DFT results

formula & symmetry & theory & heat of formation [eV atom⁻¹] \\
\hline
Ba₂Cu₂FeF₁₁ & P3₂, No. 145 & r²SCAN+U & -3.0 \\